crystal	symmetry	case	functional	result
Ti$_2$V$_2$Si$_3$Pd	Pm, No. 6	+2% uniaxial strain along [001]	GGA-PBE	electronic density of states near the Fermi level (within about 0.2 eV) 0.755 states/eV per atom; energy difference ΔE with respect to the unstrained lattice 1.984 meV per atom; uniaxial normal stress (compression negative) 2.202 GPa
Ca2Mg4PBi3	Cm	-	GGA-PBE	mass per unit volume 4.899 g/cm^3; average nearest-neighbor distance 2.858 Å; a-axis length 17.08 Å; length of lattice vector b 4.654 Å; unit-cell edge length c 8.057 Å; conventional unit cell angle β 117.8 degrees